DFT results

## In knocked out of InP
VASP (LDA) results
least electron energy that displaces: 380 keV
energy of the Frenkel pair: 4.60 eV
barrier against return: 0.534 eV
pair's relaxation volume: -8.39 Å³

## YSbSe [I4/mmm]
r²SCAN+rVV10 results
density: 6.37 g/cm³
energy above competing phases: 16 meV/atom
cohesive energy: 4.82 eV/atom
states at Fermi level: 0.08 per eV per atom

## Ca3Y2Ni7 [P-3m1]
r²SCAN results
volume: 16.8 Å³ per atom

## IF5 [P4]
vdW-DF-cx results
magnetic moment: 0.00 μB per atom

## rhombohedral SmAlO3
r²SCAN results
remark: 4f levels left out
theoretical band gap: 5.22 eV

## Me2BCl at 300 °C
B3LYP-D3(BJ) saddle energies with OrbMol vibrations in transition-state theory and a hole-coating simulation results
log10 of the exposure that coats the hole, in Pa·s: 1.69

## half-Heusler LuNiBi [F-43m], (110) facet, spin polarisation off
r²SCAN+rVV10 results
work function: 3.73 eV

## Sr6Ni4Ga2O17 [P-1]
r²SCAN+U results
energy above competing phases: 54 meV/atom

## GaAs–GaSb mixed crystal with 50% GaSb and Be impurities at a density of 10^19.5 cm⁻³ (growth conditions: 550 °C, anion share 0.3)
Our DFT code (r²SCAN) results
remark: in holes, at the solubility limit
log10 of the doping limit per cm³: 19.99

## CsY2Te3 [P-3m1], (0001) facet
PBE results
surface energy: 0.28 J/m²

## KTa3SnSb4 [P6/mmm]
r²SCAN+rVV10 results
volume: 28.7 Å³ per atom

## KBi2CuS4 [P21/m]
r²SCAN results
formation energy: -0.61 eV per atom